First-principles data

CaRu2C2 (Fddd), temperature: 1600; PET-MAD corrected by r2SCAN, by classical dynamics; mean αL (300–1600 K) from MD with a DFT-corrected interatomic potential 8.7 10⁻⁶/K